## Sc16O21 (P-1, no. 2)
DFT (r2SCAN) results
density: 3.67 g/cm3
signed distance to the hull of all other phases (positive above): 47 meV per atom

## Rh2LaP2 (P4/nmm, no. 129)
DFT (r2SCAN) results
density: 7.96 g/cm3
signed distance to the hull of all other phases (positive above): 2 meV per atom
cohesive energy of the solid: 5.55 eV per atom
DOS at the Fermi level: 0.51 per eV per atom

## ZrTe3 (P2_1/m, no. 11)
vdW-DF3-opt2 results
density: 6.81 g/cm3
signed distance to the hull of all other phases (positive above): -30 meV per atom
DOS at the Fermi level: 0.32 per eV per atom
experiment: density = 6970 kg/m³

## SbSBr (P21/m)
r²SCAN+D4 results
density: 4.44 g/cm3
experiment: SbSBr (Pnma): density = 4.94 g/cm³ (298 K, X-ray)

## SrNF (C2/m)
r²SCAN+rVV10 results
density: 4.31 g/cm3
signed distance to the hull of all other phases (positive above): 46 meV per atom
cohesive energy of the solid: 4.98 eV per atom
DOS at the Fermi level: 0.25 per eV per atom

## GaRh3La2 (R-3m, no. 166)
DFT (r2SCAN) results
density: 9.53 g/cm3
signed distance to the hull of all other phases (positive above): -22 meV per atom
cohesive energy of the solid: 5.37 eV per atom
DOS at the Fermi level: 0.38 per eV per atom

## Pd7Ca3B2 (R-3m, no. 166)
DFT (r2SCAN) results
density: 7.41 g/cm3
signed distance to the hull of all other phases (positive above): 22 meV per atom
cohesive energy of the solid: 4.60 eV per atom
DOS at the Fermi level: 0.19 per eV per atom

## LuAg4 (I4/m)
DFT (r2SCAN) results
density: 10.82 g/cm3
signed distance to the hull of all other phases (positive above): -15 meV per atom
cohesive energy of the solid: 3.36 eV per atom
DOS at the Fermi level: 0.32 per eV per atom

## KTlCl4 (I41/a)
r²SCAN+rVV10 results
density: 3.62 g/cm3
signed distance to the hull of all other phases (positive above): -4 meV per atom
cohesive energy of the solid: 2.84 eV per atom

## GaNH2 (P-3m1)
r²SCAN+D4 results
density: 3.38 g/cm3
signed distance to the hull of all other phases (positive above): 47 meV per atom

## NaLi2Zn3P3 (Imm2)
r²SCAN+rVV10 results
density: 3.66 g/cm3
signed distance to the hull of all other phases (positive above): 76 meV per atom
cohesive energy of the solid: 2.76 eV per atom

## KSbCl2F2 (P2_1/m, no. 11)
DFT (r2SCAN) results
density: 3.14 g/cm3
signed distance to the hull of all other phases (positive above): 22 meV per atom
cohesive energy of the solid: 3.39 eV per atom

## ThNBr (P4/nmm, no. 129)
r²SCAN+D4 results
density: 8.41 g/cm3
signed distance to the hull of all other phases (positive above): -335 meV per atom

## Bi2KO2F3 (P4/nmm, no. 129)
DFT (r2SCAN) results
density: 7.24 g/cm3
cohesive energy of the solid: 3.90 eV per atom

## rhombohedral Bi2Te3
r²SCAN+rVV10 results
density: 7.59 g/cm3
signed distance to the hull of all other phases (positive above): -64 meV per atom
cohesive energy of the solid: 2.79 eV per atom
experiment: density = 7.809 g/cm³ (X-ray density, powder XRD), cohesive energy = 2.34 eV per atom (heats of formation)

## NaNbSi2O7·3H2O (P1, no. 1)
DFT (r2SCAN) results
density: 2.88 g/cm3
signed distance to the hull of all other phases (positive above): 30 meV per atom
cohesive energy of the solid: 4.99 eV per atom

## Pb2Na2O3 (I2_13, no. 199)
DFT (r2SCAN) results
density: 6.97 g/cm3
cohesive energy of the solid: 3.69 eV per atom

## InNaBr2 (Cmcm, no. 63)
optB86b-vdW results
density: 4.18 g/cm3

## TiRb2As2 (Ibam, no. 72)
r²SCAN+rVV10 results
density: 3.66 g/cm3
signed distance to the hull of all other phases (positive above): -59 meV per atom
cohesive energy of the solid: 3.34 eV per atom

## Os3DyB2 (P6/mmm, no. 191)
DFT (r2SCAN) results
density: 15.74 g/cm3
signed distance to the hull of all other phases (positive above): 71 meV per atom
DOS at the Fermi level: 0.46 per eV per atom

## RhCa2H7 (Imm2, no. 44)
DFT (r2SCAN) results
density: 2.56 g/cm3
cohesive energy of the solid: 3.10 eV per atom

## ZrLi2Si2 (I4/mmm, no. 139)
DFT (PBE) results
density: 3.39 g/cm3
signed distance to the hull of all other phases (positive above): 125 meV per atom
cohesive energy of the solid: 4.12 eV per atom
DOS at the Fermi level: 0.42 per eV per atom

## Cd2Rh (P4/mmm, no. 123)
DFT (PBE) results
density: 8.47 g/cm3
signed distance to the hull of all other phases (positive above): -70 meV per atom
cohesive energy of the solid: 2.56 eV per atom
DOS at the Fermi level: 0.33 per eV per atom

## K2NiF4-type Ca2GeO4
DFT (r2SCAN) results
density: 4.42 g/cm3
signed distance to the hull of all other phases (positive above): 99 meV per atom
cohesive energy of the solid: 5.48 eV per atom
experiment: density = 4.42 g/cm³ (K2NiF4 type, 298 K, X-ray density, X-ray powder diffraction)

## PtThSb (P-6m2, no. 187)
DFT (r2SCAN) results
density: 12.41 g/cm3
signed distance to the hull of all other phases (positive above): 132 meV per atom
cohesive energy of the solid: 5.87 eV per atom
DOS at the Fermi level: 0.41 per eV per atom

## WSCl4 (P-1, no. 2)
r²SCAN+rVV10 results
density: 3.88 g/cm3
signed distance to the hull of all other phases (positive above): 1 meV per atom
cohesive energy of the solid: 3.81 eV per atom
experiment: density = 3.76 g/cm³ (single crystal, X-ray density, X-ray diffraction)

## PbTb2C (P6_3/mmc, no. 194)
DFT (PBEsol) results
density: 9.87 g/cm3
DOS at the Fermi level: 0.52 per eV per atom

## ReO3-type UO3
r²SCAN+D4 results
density: 6.72 g/cm3
signed distance to the hull of all other phases (positive above): 18 meV per atom
experiment: density = 6.69 g/cm³ (δ, cubic)

## 2H-ScCuO2 (P6_3/mmc, no. 194)
DFT (r2SCAN) results
density: 4.59 g/cm3
signed distance to the hull of all other phases (positive above): 9 meV per atom
cohesive energy of the solid: 5.99 eV per atom

## RbHSeO3 (P-1)
DFT (r2SCAN) results
density: 3.75 g/cm3
signed distance to the hull of all other phases (positive above): -19 meV per atom
cohesive energy of the solid: 3.64 eV per atom

## ZrCoP (Pnma)
DFT (r2SCAN) results
density: 7.27 g/cm3
signed distance to the hull of all other phases (positive above): -74 meV per atom
cohesive energy of the solid: 5.74 eV per atom
DOS at the Fermi level: 0.14 per eV per atom

## TlSc3B (Pm-3m, no. 221)
DFT (r2SCAN) results
density: 5.69 g/cm3
signed distance to the hull of all other phases (positive above): 70 meV per atom
cohesive energy of the solid: 4.51 eV per atom
DOS at the Fermi level: 0.78 per eV per atom